r2SCAN+rVV10 gives ZrTe2Br5 (space group C2/m) a main component V$_{zz}$ of the EFG tensor at Zr of 1.83 ×10²¹ V/m², a (V$_{xx}$ − V$_{yy}$)/V$_{zz}$ at the Zr site of 0.66, a Zr quadrupolar coupling constant C$_{Q}$ (absolute value) of 7.81 MHz and a highest NQR transition frequency for Zr of 2.18 MHz. r2SCAN meta-GGA predicts that NaErS$_{2}$ (space group R-3m, #166) has a main component V$_{zz}$ of the EFG tensor at Na of -0.172 ×10²¹ V/m², a (V$_{xx}$ − V$_{yy}$)/V$_{zz}$ at the Na site of 0.00, a Na quadrupolar coupling constant C$_{Q}$ (absolute value) of 0.433 MHz, a highest NQR transition frequency for Na of 0.217 MHz, a main component V$_{zz}$ of the EFG tensor at S of -0.049 ×10²¹ V/m² and a (V$_{xx}$ − V$_{yy}$)/V$_{zz}$ at the S site of 0.00.